Simulation summary

Q: What does DFT-HSE06 give for Mg6Se5S in No. 12?
A: The lattice thermal conductivity in its best direction at 300 K by the Boltzmann equation in HSE06 is 5.04 W/(m K).

Q: What does B3LYP, of the electrons alone, at long wavelengths give for ZnS in No. 160?
A: The birefringence is 0.015 and the refractive index is 2.273.
Measurements on ZnS (phase not stated) find a refractive index of 2.36 (at 600 nm). Measurements on ZnS (wurtzite, P63mc) find a size of the birefringence of 0.02.

Task: estimate the r²SCAN+rVV10 result for the (101) surface of Sb2Te3 in Pnma.
Answer: surface energy 0.2 J/m2

Q: What does DFT-HSE06 give for MgCrP2O7 in No. 5?
A: The formation energy is -2.5 eV/atom.

Q: What does DFT-r2SCAN give for chalcopyrite MgGeP2?
A: The density is 2.99 g/cm³, the energy above competing phases is 4 meV/atom and the cohesive energy is 3.49 eV/atom.
In the lab, MgGeP2 (sphalerite, F-43m) shows a density of 2.92 g/cm³ (298 K, X-ray).

Q: What does r²SCAN+rVV10 with independent particles and HSE06's gap, where absorption reaches 1 per μm give for Cu3TaTe2Se2 in No. 35 (remark: by direct transitions alone, 0.70 eV above the indirect gap)?
A: The photon energy at which absorption reaches 1 per μm is 2.52 eV.

Q: What does r²SCAN+U give for NiVO4 in No. 63?
A: The density is 4.30 g/cm³.

Task: estimate the DFT-r2SCAN result for the (121) face of HgIn4Te3 in No. 13.
Answer: surface energy 0.2 J/m2